formula, symmetry, case, method, remark, heat of formation [eV/atom]
tolovkite (IrSbS), P213, -, r²SCAN+rVV10, -, -0.64
K2CdGeO4, I-4, -, SevenNet-0 (machine-learned potential), doubtful: it relaxed to a cell whose proportions differ from the given one's by over 8%, -1.63
Zr3Ru2NiGa3, P-62m, -, PET-OMat-S (machine-learned potential), -, -0.61
MgAu2Sn, Fm-3m, -, HSE06 hybrid DFT, doubtful: it includes the strain energy of another functional's geometry, -0.29
SrMg2Ag2Sn2, R-3m, -, MACE-MPA-0 (machine-learned potential), -, -0.36
MoCo2Pt, I-4m2, -, OFR2, doubtful: it includes the strain energy of another functional's geometry, -0.10
KCaClBr2, Cmcm, -, HSE06 hybrid DFT, -, -2.24
CdHgSeTe, Pmc2_1, -, BEEF-vdW, doubtful: it includes the strain energy of another functional's geometry, -0.26
K3Ag2F7, Ccce, -, HSE06 hybrid DFT, doubtful: it includes the strain energy of another functional's geometry, -1.95
Cu2SnCl6, R-3, "two-dimensional (2D) nanosheet, 1L", r²SCAN+rVV10, -, -0.90
BaCaF2, R-3m, -, SOGGA, doubtful: it includes the strain energy of another functional's geometry, -2.87
MnPd4Cu4, I4/mmm, -, HSE06 hybrid DFT, doubtful: it includes the strain energy of another functional's geometry, -0.27
HfZrNb2Sn2, I4mm, -, r2SCAN meta-GGA, -, -0.41
AgCu3, P4/mmm, -, r²SCAN+SOC, doubtful: it includes the strain energy of another functional's geometry, 0.08
Bi2Sb4SeTe8, Cm, -, r²SCAN+D3(BJ), -, -0.19
PtNi3, I4/mmm, -, DFT (PBEsol), -, -0.07